Compound & Case & Functional & Remark & Result \\
\hline
am-HfO2 with a surface OH concentration of 6.7 per nm² & surface Hf atom (bonded to 6 O, and to Cl of the adsorbate; 3.1 Å below the adsorbate-free surface's top heavy atom) beside the adsorbed product of the step O-H* + HfCl4 → O-HfCl3* + HCl, adsorbed at an areal density of 0.84/nm² & r2SCAN+rVV10 & one small patch, and a learned potential made the glass; the product may have lower forms & smallest bonded Hf–O distance 2.04 Å; longest Hf–O bond 2.23 Å; Hf(surface)-Cl(adsorbate) bond distance 2.88 Å \\
α-cristobalite SiO2(101) with 4.9 single silanols per nm² & Hf atom (in C6H15HfO3; bonded to 3 O, and to 2 O of the surface) of the adsorbed product of the step O-Hf(OiPr)3* + H2O → O-Hf(OH)(OiPr)2* + iPrOH (earlier: Hf(OiPr)4 monomer binds at O-H and loses OiPr as iPrOH), coverage 0.61 per nm² & r2SCAN+rVV10 & the product may have lower forms & smallest bonded Hf–O distance 1.91 Å; longest Hf–O bond 2.03 Å; shortest Hf–O bond length to the surface 1.94 Å; distance from Hf to the farthest surface O atom bonded to it 2.41 Å; height along the surface normal, measured from the adsorbate-free slab's topmost heavy atom 1.2 Å \\